| Formula | Symmetry | System | Functional | Remark | Highest zone-center phonon frequency [cm-1] |
|---|---|---|---|---|---|
| RuPdNi<sub>2</sub>Si<sub>8</sub> | P4/mmm, No. 123 | - | PBEsol | without LO-TO splitting | 422 |
| Mg<sub>4</sub>ZnSe<sub>5</sub> | R3m, No. 160 | lattice parameters set to Mg<sub>4</sub>ZnS<sub>5</sub> values | PBEsol | without LO-TO splitting | 389 |
| ZnAl<sub>2</sub>SnO<sub>6</sub> | P-3m1, No. 164 | - | rVV10 | without LO-TO splitting | 840 |
| W<sub>2</sub>RuNi | Pmm2, No. 25 | under uniaxial strain of +2% in the [001] direction | r2SCAN | without LO-TO splitting | 239 |
| Mo6PtAg | Pm-3 | - | PET-OMAD-S (machine-learned potential) | without LO-TO splitting | 231 |
| MgCd<sub>2</sub>ZnTe<sub>4</sub> | R3m, No. 160 | - | PBEsol | without LO-TO splitting | 267 |
| TiIr | Cmmm, No. 65 | (001) biaxial strain, ε = +0.75% | r2SCAN | without LO-TO splitting | 298 |
| TiCu<sub>2</sub>Al | Fm-3m, No. 225 | (110) biaxial strain, ε = -1% | PBEsol | without LO-TO splitting | 309 |
| MgAg2SnTe4 | I-4 | - | LDA | without LO-TO splitting | 260 |
| BaMnWO<sub>6</sub> | P312, No. 149 | under uniaxial strain of -2% in the [11-20] direction | PBEsol | without LO-TO splitting | 786 |
| InGa<sub>2</sub>AlSb<sub>4</sub> | P-42m, No. 111 | (001) biaxial strain, ε = -1% | SevenNet-l3i5 (machine-learned potential) | without LO-TO splitting | 270 |
| BaSr<sub>2</sub>Cd<sub>2</sub>O<sub>5</sub> | C2/m, No. 12 | - | PBEsol | without LO-TO splitting | 421 |